DFT-r2SCAN predicts that CaMgTi2O6 [R3, rhombohedral] has a mean atomic volume of 11.1 Å3/atom.

DFT-r2SCAN gives Ba4Ca3 [I4/mmm, tetragonal] a mean atomic volume of 56.6 Å3/atom.